Calculated properties

## reaction Hf(HI)N* → HfN* + HI* on Hf/N-terminated HfN(100)
harmonic transition-state theory on r2SCAN+rVV10//rev-vdW-DF2 results
remark: the same calculation in rev-vdW-DF2 missed its lab check on barriers; the program warned about an electronic state; freeing the products takes more than this barrier; the saddle is mainly another motion than the bond's breaking; a reactant or product has no intact minimum
log₁₀ of the forward rate constant kf (s⁻¹) at 200 °C: 8.4
log₁₀ of the forward rate constant kf (s⁻¹) at 300 °C: 9.0
log₁₀ of the forward rate constant kf (s⁻¹) at 400 °C: 9.5

## CHCHC* dissociation into CHC* and CH* on I-precovered Rh(111) (4.0 I/nm²), 1.01 nm² cell
RPBE//rev-vdW-DF2 results
energy barrier for the surface reaction from the adsorbed initial state: 1.24 eV
activation barrier for the back reaction starting from separately adsorbed products: 0.94 eV
transition-state energy relative to that on the clean surface, both referenced to the gas phase: 0.83 eV

## InGaZnO4 in a low-density amorphous state at 5.24 g/cm³, O atom (bonded to 1 Ga and 3 Zn; 3.85 Å from the defect) at interstitial H (charge +1; as a hydroxyl; nearest metals Zn at 2.6 Å, In at 2.6 Å, In at 2.7 Å, Zn at 2.9 Å and Zn at 3.1 Å)
HSE06 on r2SCAN geometries results
remark: such values missed their lab check; a learned potential made the glass
electric quadrupole coupling constant C_Q of the O-17 nucleus: 2.41 MHz

## gaseous SbH2Cl⁻, doublet, anion of: chlorodihydridoantimony
ωB97X-D3(BJ) results
Hirshfeld charge q(Sb): -0.17 e
Hirshfeld atomic charge of each H: -0.09 e
Hirshfeld charge q(Cl): -0.65 e
Hirshfeld spin population on the Sb atom: 0.78
Hirshfeld atomic spin population of each H: 0.02
Hirshfeld spin population on the Cl atom: 0.19

## SiOCH, modeled as methylated amorphous SiO2 with 2.8 Si-CH3 and 1.4 OH per nm², reaction O-H* + AlMe2(OiPr) → O-AlMe(OiPr)* + CH4 (AlMe2(OiPr) = isopropoxodimethylaluminium), 1.45 nm² cell
r2SCAN+rVV10 results
remark: not checked against measurements; one patch of a glass that a learned potential made; the slab may have a lower form
energy of the adsorbed products relative to the separated reactants: -2.47 eV
ΔEr for non-interacting reactants going to non-interacting products: -2.27 eV
ΔE_des (gaseous product): 0.20 eV

## the reaction CH3NCH* → CH3NC* + H* on Mo/N-terminated β-Mo2N(001)
harmonic transition-state theory on RPBE//rev-vdW-DF2 results
log₁₀ of the forward rate constant kf (s⁻¹) at 200 °C: 9.1
log₁₀ of the forward rate constant kf (s⁻¹) at 300 °C: 9.8
log₁₀ of the forward rate constant kf (s⁻¹) at 400 °C: 10.4
log10 of the reverse rate coefficient in s⁻¹ per surface site at 300 °C, for unit coverages of the reacting species: 8.2

## Si(001)-(2×1) with all other surface sites capped by H, reaction SiHCl3(g) → SiHCl2* + Cl* (dissociative adsorption; SiHCl2 goes to the C atom and Cl to the Si atom) at the two atoms of one dimer (bare Si and bare C), 2.36 nm² cell
rev-vdW-DF2//r2SCAN+rVV10 results
remark: not checked against measurements
adsorption energy prior to reaction, negative for binding: -0.39 eV
reaction energy relative to the separated reactants: -2.37 eV

## SnF4(001) surface, reaction Sn(NMe2)* + 3 F* → Sn vacancy + SnF3(NMe2)(g) at a top Sn atom (originally bonded to 6 F), 1.65 nm² cell
rev-vdW-DF2//r2SCAN+rVV10 results
remark: not checked against measurements
etch product desorption energy: 3.61 eV

## W(110) + 0.9 Cl nm⁻² (terrace), etch step *WCl5 + *Cl → WCl6(g) (the W is an adatom, and takes Cl from the terrace), 1.13 nm² cell
r2SCAN+rVV10 results
remark: not checked against measurements; the initial surface has a lower form
ΔE_rxn (to separated products): 7.60 eV
ΔE_rxn with the product adsorbed in its lowest-energy form found: 3.78 eV

## a single Mo adatom on Cu(111) with Sb in a quarter of its top layer
DFT (PBEsol) results
remark: not checked against measurements; functionals disagree on its spin; the added element's arrangement is assumed
lowest hopping diffusion barrier: 0.372 eV

## TiN(100) (clean surface), reaction [C6H6N]* + Zr(NMe2)4 → NMe2* + [C6H6N]Zr(NMe2)3 (Zr(NMe2)4 = tetrakis(dimethylamido)zirconium) at a full inhibitor layer of aniline (bound by aniline → C6H6N* + ½ H2; 4.5 per nm²), 1.78 nm² cell, gas at 10 Pa
transition-state theory on rev-vdW-DF2//r2SCAN+rVV10 results
remark: not checked against measurements; from a constrained structure, not a true saddle; its electronic state is in doubt; with estimated vibrations
decadic logarithm of the rate coefficient in s⁻¹ for reaction out of the adsorbed state at 250 °C: -34.3

## amorphous indium-zinc oxide (1:3 In:Zn), Zn atom (neighbours O at 1.95, 1.99, 2.03 and 2.11 Å; nearest metal Zn at 2.89 Å; 2.04 Å from the defect) at an O vacancy (charge +2; the missing O was bonded to 1 In and 4 Zn; nearest metals Zn at 2.0 Å, Zn at 2.0 Å, In at 2.3 Å, Zn at 2.8 Å and Zn at 2.9 Å)
DFT (r2SCAN) results
remark: such values missed their lab check; a learned potential made the glass
electric quadrupole interaction constant C_Q(⁶⁷Zn): 25.7 MHz
asymmetry parameter of the nuclear quadrupole interaction: 0.67

## Au (Fm-3m, no. 225), freestanding 2.38 nm thick membrane with (111) surface orientation, made, 10 atomic layers
DFT (r2SCAN) results
g(EF), electronic density of states per atom at the Fermi level: 0.282 states/(eV atom)

## amorphous Al2O3 with a surface OH density of 7.2 nm⁻², surface Al atom (bonded to 5 O, and to O of the adsorbate; 1.8 Å below the adsorbate-free surface's top heavy atom) beside intact adsorbed Hf(OMe)4, coverage 0.90 per nm²
HSE06 ΔSCF on r2SCAN+rVV10 geometries results
remark: its lab check passed, but had no case like this; one small patch, and a learned potential made the glass; the surface is metastable, as it has a lower form; partly dissociated, with a bond stretched by over 18%; a bond of the surface opens
Al 2p3/2 chemical shift referenced to the substrate's own Al 2p3/2 line: 0.56 eV

## Mn at the Σ9 symmetric tilt GB in fcc Ir with boundary plane (221) and tilt axis [1-10], substituting for Ir, 4.51 solute atoms per nm²
r2SCAN + Landauer transport results
remark: this method missed its lab check on pure metals' clean boundaries; what a magnetic solute adds depends strongly on the functional; may not be converged
AR_↑: 1.53 fΩ m²
specific resistance, ↓ spin channel only: 1.94 fΩ m²

## bare C54-TiSi2(001), reaction MoO2Cl2 → MoOCl2* + O* at a full inhibitor layer of ethanol (bound by EtOH → C2H5O* + H*; 5.1 per nm²), 1.57 nm² cell
rev-vdW-DF2//r2SCAN+rVV10 results
remark: not checked against measurements; from a constrained structure, not a true saddle; the inhibitors move aside, over an unknown barrier; the slab has a lower form; the top may be a constrained point on the way into the layer
apparent activation energy relative to the separated reactants: -0.06 eV
transition-state destabilization by the inhibitor (positive if raised), inhibited minus uninhibited surface at their respective best sites: 4.83 eV

## gaseous TeOCl⁻, singlet, anion of: chlorooxotellurium
PBE0-D3(BJ)//ωB97X-D3(BJ) results
remark: a ground state's spin is unsure
ΔE_elec(triplet − singlet): 0.06 eV

## surface dissociation step CoCl2* + * → CoCl* + Cl* on Co/Si-terminated CoSi2(110)
rev-vdW-DF2 results
remark: this method puts whole depositions too far uphill
surface reaction energy ΔE, each adsorbate in its own cell: -0.86 eV

## LaAg2Si2 (I4/mmm, no. 139), r2SCAN structure
PBEsol + Boltzmann transport with a constant mean free path results
remark: not checked against measurements
Δρ⊥/ρ0 (orbital, averaged over three axes, Bλ = 100 T·nm): 0.85 %
Δρ⊥/ρ0 (orbital, averaged over three axes, Bλ = 1000 T·nm): 23 %
longitudinal orbital MR (three-axis average, field × mean free path = 100 T nm): 0.68 %
longitudinal orbital MR (three-axis average, field × mean free path = 1000 T nm): 19 %

## S on O's site in free-standing monolayer SnO
r2SCAN+rVV10 results
remark: an unsure charge correction; such values missed their lab check
(-1/-2) charge transition level above the VBM: 3.39 eV
(-1/-2) charge transition level below the CBM: 0.03 eV
Fermi-level position of the -1/-2 charge-state transition, with the vacuum level as zero: -2.46 eV

## organosilicate glass (SiCOH) with CH3/Si = 1 (Si22C22O33H66 model), reaction Si-O + HF → Si-F + H-O of one molecule with one Si-O bond, at one 1.63 Å bond picked as typical, with the attacked Si bonded to 3 O and 1 C, and the leaving O to 2 Si at an angle of 148° to the bond
PBE0-D3(BJ) on r2SCAN+rVV10 geometries results
remark: the same calculation in r2SCAN+rVV10 missed its lab check on reaction energies; the glass is a bond-switching model
E(product) − E(empty glass) − E(free molecule): -0.21 eV

## aqueous-phase C5H10NO2S⁻, singlet; ligand, in any protonation state: L-methioninate
B3LYP-D4/C-PCM with no outer waters results
N–H distance for the bond involving the most positive hydrogen atom: 1.022 Å
ZPVE: 399.1 kJ/mol

## Al0.25Ga0.75N capped with Si3N4 on its polar surfaces, Al atom (bonded to 4 N at 1.85 to 1.92 Å; 0.8 Å into the Al0.25Ga0.75N from the interface at the metal face (0001) of Al0.25Ga0.75N) in a stack
PBEsol ΔSCF on HSE06 geometries results
remark: atoms' shifts narrowly missed their lab check; one small model of the interface; the frozen core made Al's shifts 12% off in test molecules
Al 2p binding energy shift relative to the average inside the Al0.25Ga0.75N layer: -0.08 eV
initial-state contribution to the Al 2p core-level shift relative to the mean line inside the Al0.25Ga0.75N: -0.12 eV
final-state term of ΔEB(Al 2p) relative to the mean line in the Al0.25Ga0.75N interior: 0.04 eV

## gas-phase reaction SbH2(OEt) → SbH2 + OEt
a collision-limit estimate on PBE0-D3(BJ) results
remark: not checked against measurements
upper bound on log10(k∞/s⁻¹) at 200 °C: -8.8
upper bound on log10(k∞/s⁻¹) at 300 °C: -4.0
upper bound on log10(k∞/s⁻¹) at 400 °C: -0.6

## NO* → N* + O* on Ni-terminated δ-Ni2Si(100) (b < a < c setting)
harmonic transition-state theory on optB88-vdW//rev-vdW-DF2 results
remark: the same calculation in rev-vdW-DF2 missed its lab check on barriers
log₁₀ of the forward rate constant kf (s⁻¹) at 200 °C: 1.5
log₁₀ of the forward rate constant kf (s⁻¹) at 300 °C: 3.3
log₁₀ of the forward rate constant kf (s⁻¹) at 400 °C: 4.6
log10 of the reverse rate coefficient in s⁻¹ per surface site at 300 °C, for unit coverages of the reacting species: -8.5

## gas-phase dissociation Al(EtCp)Me → Al(EtCp) + CH3
B2GP-PLYP-D3(BJ)//ωB97X-D3(BJ) results
remark: not checked against measurements
bond dissociation energy D_0: 1.01 eV

## the gas-phase dissociative electron attachment e⁻ + nPrOH → CH3CH2CHOH⁻ + H, parent molecule: 1-propanol
PBE0-D3(BJ)//ωB97X-D3(BJ) results
remark: not checked against measurements
thermochemical threshold at 0 K: 4.14 eV

## diamond cubic Si (Fd-3m, no. 227), interstitial H atom neighboring substitutional Pt, charge 0, spin 1/2, about Cs symmetry, nucleus: Si with 4 Si at 2.35 to 2.36 Å, 5.94 Å from the atom with the most spin, mean of 2 alike
DD-PBE0 on HSE06 geometries results
N↑ − N↓ in the atom's Voronoi cell: 0.032 electrons

## wurtzite GaN (P63mc, no. 186), Ga monovacancy neighboring an O dopant on a N site, charge +1, spin 3/2, about Cs symmetry, nucleus: O with 3 Ga at 1.91 to 1.92 Å, part of the defect, 3.57 Å from the atom with the most spin
hybrid DFT (HSE06) results
remark: a state with opposed spins is lower; the ground state is unsure
¹⁷O principal hyperfine coupling constant (smallest in magnitude): -0.17 MHz
¹⁷O principal hyperfine coupling constant (middle by magnitude): -0.26 MHz
largest-magnitude principal value of the ¹⁷O hyperfine tensor: -2.28 MHz
A_iso^core(¹⁷O): 0.60 MHz

## clean Ru(0001), reaction HfCl4 → HfCl3* + Cl* at a full inhibitor layer of butanoic acid (bound by nPrCOOH → C4H7O2* + ½ H2; 6.3 per nm²), 1.57 nm² cell, gas at 10 Pa
transition-state theory on r2SCAN+rVV10 results
remark: not checked against measurements; from a constrained structure, not a true saddle; the inhibitors move aside, over an unknown barrier; with estimated vibrations
Arrhenius activation energy for reaction from the adsorbed state (250 °C): 2.91 eV
log10 of the forward prefactor in s⁻¹ at 250 °C, with the adsorbed state as the initial state: 12.0
decadic logarithm of the rate coefficient in s⁻¹ for reaction out of the adsorbed state at 250 °C: -16.0
log10 of the probability of reaction per gas-surface collision at 250 °C: -30.3

## aluminum-doped TiO2 anatase (2 Al in place of titanium and 1 vacant oxygen site in 24 formula units), lowest arrangement found, stress-free, space group P2/m
r2SCAN+rVV10 results
remark: not checked against measurements
effective number of neighbours coordinating aluminum: 4.9
max. Al displacement from ideal site: 0.34 Å
max. O displacement from ideal site: 1.22 Å

## NH3 adsorbed on Mo(110) precovered with 8.0 O per nm², 1.12 nm² cell
rev-vdW-DF2 results
remark: this method missed its lab check on clean surfaces
ΔE_ads (negative for stable adsorption): -1.16 eV
change in adsorbate binding energy from the clean surface (positive = weakened, negative = strengthened): -0.04 eV